half-monolayer (2×1) phase of O in triply coordinated sites on Mo(110), C atom (bonded to O and Mo; one of 5 alike) of intact adsorbed Mo(CO)6, adsorbed at a surface density of 0.89 × 10¹⁴ per cm² / PBEsol ΔSCF on r2SCAN+rVV10 geometries (remark: not checked against measurements; at best metastable, as a reacted form is lower) / C 1s core-level shift (work function of the adsorbate-free surface added) with respect to C bound to O and Mo in gaseous molybdenum hexacarbonyl -2.06 eV
amorphous Al2O3 with 7.2 F per nm², C atom (bonded to 3 H and In, and to Al of the surface) of intact adsorbed InMe3, coverage 0.90 per nm² / HSE06 ΔSCF on r2SCAN+rVV10 geometries (remark: not checked against measurements; one small patch, and a learned potential made the glass; the surface is metastable, as it has a lower form; at best metastable, as a reacted form is lower; a bond of the surface opens) / C 1s BE shift relative to C coordinated to 3 H and one In in trimethylindium (TMI) vapor 1.10 eV
Ru(0001) (clean surface), C atom (bonded to H, 2 C and Ru; one of 5 alike) of intact adsorbed Ru(EtCp)2, adsorbed at a surface density of 0.99 × 10¹⁴ per cm² / r2SCAN ΔSCF on r2SCAN+rVV10 geometries (remark: not checked against measurements; at best metastable, as a reacted form is lower; the hole is probably overscreened in this small cell; a charge-transfer final state, so the main line may lie higher) / C 1s binding energy shift relative to C bonded to H, 2 C and Ru in gas-phase Ru(EtCp)2 (1.43, 1.43 and 2.18 Å from its heavy neighbors), with the adsorbate-free surface's work function added 0.46 eV / final-state (screening) part of the C 1s shift (relative to C bonded to H, 2 C and Ru in gaseous Ru(EtCp)2, 1.43, 1.43 and 2.18 Å from its heavy neighbours, after adding the adsorbate-free surface's work function) -1.61 eV
silylated SiO2 (α-cristobalite, (101) face) with 2.4 –OSi(CH₃)₃ and 2.4 residual OH per nm², C atom (in C2H6N; bonded to 3 H and N; C-N 1.47 Å; one of 2 alike) of reacted Sn(NMe2)4 (split into C4H12N2Sn (with no bond to the surface), C2H6N (on Si) and C3H9N (with CH3 from the slab, with no bond to the surface)), adsorbed at a surface density of 0.61 × 10¹⁴ per cm² / r2SCAN ΔSCF on r2SCAN+rVV10 geometries (remark: not checked against measurements; one of several forms of this termination; other products may be lower) / carbon 1s binding energy minus that of carbon bonded to 3 hydrogen atoms and one nitrogen atom in gaseous Sn(NMe2)4 -1.33 eV / initial-state C 1s CLS (ref.: C bonded to 3 H and N in gas-phase Sn(NMe2)4) -0.39 eV / final-state (screening) part of the C 1s shift (relative to C bonded to 3 H and N in gaseous Sn(NMe2)4) -0.94 eV
hydroxylated monoclinic HfO2(-111) surface (2.3 terminal OH/nm², 2.3 bridging OH/nm²), C atom (bonded to O and Co) of intact adsorbed CoCp(CO)2, adsorbed at a surface density of 0.76 × 10¹⁴ per cm² / PBEsol ΔSCF on r2SCAN+rVV10 geometries (remark: not checked against measurements; a bond of the surface opens; less sure, as electrons probably drifted into a level that the hole pulls down) / core-level C 1s binding-energy shift (relative to C bonded to O and Co in gaseous CoCp(CO)2) -1.30 eV
bare Ir(111), C atom (bonded to 3 H and Ga; C-Ga 2.00 Å) of intact adsorbed GaMe3, coverage 0.98 per nm² / PBEsol ΔSCF on r2SCAN+rVV10 geometries (remark: not checked against measurements; at best metastable, as a reacted form is lower) / ΔEB(C 1s) relative to gas-phase TMGa (C bound to 3 H and Ga), with Φ of the adsorbate-free surface added to the adsorbate's EB -0.82 eV
bare Si(100), with buckled dimers (p(2×2)), C atom (in C9H17HfN2; bonded to H, 2 C and Hf; one of 5 alike) of the adsorbed product of the step HfCp(NMe2)3 → Hf(C5H5)(NMe2)2* + NMe2*, coverage 0.85 per nm² / PBEsol ΔSCF on r2SCAN+rVV10 geometries (remark: not checked against measurements; the product may have lower forms) / C 1s CLS (zero at C attached to H, 2 C and Hf in gas-phase Hf(C5H5)(NMe2)3) 0.11 eV